First-principles data

Compound; Space group; Case; Functional; Remark; Surface energy γ [J m-2]
Mg2HgZnTe4; P3m1; (11-20) surface, 9.0 Å film; r2SCAN meta-GGA; -; 0.25
(10-10)-oriented Mg3ZrCu4 surface; R-3m; 6.4 Å thick layer; r2SCAN meta-GGA; -; 1.49
(11-20)-oriented Hf2ZrVN4 surface; R3m; 4.7 Å thick layer; vdW-DF-cx; doubtful: it includes the strain energy of another functional's geometry; 3.13
(11-20)-oriented ScAl2 surface; P6/mmm; 8.9 Å thick layer; PET-OMat-S (machine-learned potential); -; 1.19
KLiCu2Cl4; I222; (001) surface, 12.0 Å film; DFT (PBEsol); -; 0.10
(101)-oriented TiCo5Al4 surface; P4/mmm; 8.4 Å thick layer; MACE-MPA-0 (machine-learned potential); -; 2.56
(10-10)-oriented MgY2Rh3 surface; P-3m1; 8.1 Å thick layer; r2SCAN meta-GGA; -; 1.62
(11-20)-oriented BaHfAs2 surface; R-3m; 6.0 Å thick layer; mBEEF; doubtful: it includes the strain energy of another functional's geometry; 0.82
(001)-oriented Hf2Ir surface; I4/mmm; 10.4 Å thick layer; DFT (PBEsol); -; 2.20
BaSe2S; P-421m; (100) surface, 10.6 Å film; PBEsol+D3(BJ); doubtful: it includes the strain energy of another functional's geometry; 0.63
(11-20)-oriented VTa2NbC4 surface; R3m; 4.6 Å thick layer; r2SCAN+SOC; doubtful: it includes the strain energy of another functional's geometry; 3.44
(11-20)-oriented TaVN surface; P3m1; 4.5 Å thick layer; optPBE-vdW; doubtful: it includes the strain energy of another functional's geometry; 2.87
Ag4Zn; C2/m; (110) surface, 10.2 Å film; DFT (PBEsol); -; 1.26
(001)-oriented Rh2ZnIn5 surface; P42/m; 7.1 Å thick layer; r2SCAN meta-GGA; -; 1.23
(11-20)-oriented SrZrPI surface; R3m; 6.0 Å thick layer; rMS-RPBEl; doubtful: it includes the strain energy of another functional's geometry; 0.45
(10-10)-oriented WCr2 surface; P63/mmc; 4.1 Å thick layer; HISS; doubtful: it includes the strain energy of another functional's geometry; 3.71
(110)-oriented CoNi2 surface; C2/c; 10.6 Å thick layer; r2SCAN meta-GGA; -; 2.72
(11-20)-oriented YScAsTe surface; R3m; 4.0 Å thick layer; DFT-LDA; doubtful: it includes the strain energy of another functional's geometry; 1.07
(001)-oriented Ag4Cu3 surface; C2/m; 15.1 Å thick layer; vdW-DF-cx; doubtful: it includes the strain energy of another functional's geometry; 1.39
(11-20)-oriented K3Na3Bi2 surface; P3m1; 14.1 Å thick layer; HSEsol; doubtful: it includes the strain energy of another functional's geometry; 0.31
IrSbP; P21/c; (001) surface, 8.6 Å film; PET-OMat-S (machine-learned potential); -; 1.15
(110)-oriented full-Heusler ScPd2Sn surface; -; 4.6 Å thick layer; PET-OMat-S (machine-learned potential); -; 0.99
(11-20)-oriented Cd3HgS2Te2 surface; P3m1; 10.9 Å thick layer; HSE06 hybrid DFT; -; 0.14
(110)-oriented In8Se surface; I4/mmm; 16.0 Å thick layer; HSE06 hybrid DFT; doubtful: it includes the strain energy of another functional's geometry; 0.27